[PET-OMat-S+D3(BJ) (machine-learned potential)] monoclinic Li2Al2S3Se in C2, no. 5: ΔE_f = -1.31 eV/atom
[PET-OMAD-S+D3(BJ) (machine-learned potential)] rhombohedral Sc2In2GaN5 in R3m, no. 160: lowest zone-center optical phonon frequency (negative if imaginary) = 79.28 cm⁻¹, average κ_L at 300 K = 6.748 W/mK, lattice contribution to the thermal conductivity normal to the c axis at 300 K = 7.568 W/mK, c-axis lattice thermal conductivity at 300 K = 5.109 W/mK, average lattice thermal conductivity of the isotopically pure crystal at 300 K = 6.760 W/mK